* nickel zirconium telluride (Ni2ZrTe3) (C2/m, #12): r2SCAN average volume per atom 24.0 Å^3/atom
* cesium palladium chloride (CsPdCl3) (Pm-3m, #221): r²SCAN+rVV10 average volume per atom 24.9 Å^3/atom
* Ti4SnTe8 (F-43m): r²SCAN+rVV10 average volume per atom 28.6 Å^3/atom
* lithium actinium aluminum oxide (Li2AcAlO4) (I-42m, #121): r2SCAN average volume per atom 11.9 Å^3/atom
* Ta2NbMoS8 (Pmm2): r²SCAN+rVV10 average volume per atom 19.4 Å^3/atom
* DyCdGa intermetallic (P-62m, #189): r2SCAN average volume per atom 21.8 Å^3/atom
* calcium sulfite (Ama2, #40): r2SCAN average volume per atom 14.0 Å^3/atom
* strontium arsenide (SrAs4) (P41212, #92): r²SCAN+rVV10 average volume per atom 29.5 Å^3/atom
* La2Y2Au3 intermetallic (I213, #199): r2SCAN average volume per atom 27.1 Å^3/atom
* C12H18MnO14S2 (P-1, #2): r²SCAN+U+rVV10 average volume per atom 9.6 Å^3/atom
* palladium antimonide (Pd3Sb) (I4/mmm, #139): r2SCAN average volume per atom 16.3 Å^3/atom
* yttrium iridium antimonide (YIrSb) (Pnma, #62): r2SCAN average volume per atom 21.2 Å^3/atom
* Ca2Ni3CuGa4 intermetallic (P-4m2, #115): r2SCAN average volume per atom 16.7 Å^3/atom
* NbMo15 intermetallic (Pm-3m, #221): r2SCAN average volume per atom 15.8 Å^3/atom
* NbVAu (Fmm2): r2SCAN average volume per atom 16.3 Å^3/atom
* rubidium americium oxide (Rb5AmO4) (Pmmn, #59): r²SCAN+rVV10 average volume per atom 24.9 Å^3/atom
* Y2ScIn3 intermetallic (P4/mmm, #123): r2SCAN average volume per atom 25.1 Å^3/atom
* Fe7W(PO4)12 (P1, #1): r²SCAN+U average volume per atom 12.8 Å^3/atom
* calcium rhodium phosphide (Ca4RhP) (P4/mmm, #123): r2SCAN average volume per atom 27.3 Å^3/atom
* BaMgIn intermetallic (Imm2, #44): r2SCAN average volume per atom 33.8 Å^3/atom
* BaSr6Mg intermetallic (Amm2, #38): r2SCAN average volume per atom 52.5 Å^3/atom
* Y8Ge3SeS4 (R-3m): r2SCAN average volume per atom 23.3 Å^3/atom
* cesium gadolinium copper sulfide (Cs2Gd4Cu4S9) (C2/m, #12): r2SCAN average volume per atom 23.1 Å^3/atom
* lanthanum rhodium phosphide (LaRh5P3) (Cmcm, #63): r2SCAN average volume per atom 15.8 Å^3/atom
* calcium gold antimonide (Ca3AuSb2) (Pnma, #62): r²SCAN+rVV10 average volume per atom 28.3 Å^3/atom
* Fr2NaPuCl6 (Fm-3m): r²SCAN+U average volume per atom 32.9 Å^3/atom
* potassium thallium sulfide (KTl2S2) (R-3m, #166): r²SCAN+rVV10 average volume per atom 27.1 Å^3/atom
* Sc5MgGa4 intermetallic (P4/mmm, #123): r2SCAN average volume per atom 19.4 Å^3/atom
* Ca3Ni8Pd intermetallic (R-3m, #166): r2SCAN average volume per atom 14.7 Å^3/atom
* SnCl2·2H2O (P21/c, #14): r²SCAN+rVV10 average volume per atom 14.3 Å^3/atom
* YAl11 intermetallic (I41/amd, #141): r2SCAN average volume per atom 17.7 Å^3/atom
* rubidium copper iridium chloride (Rb2CuIrCl6) (P-3m1, #164): r²SCAN+rVV10 average volume per atom 24.4 Å^3/atom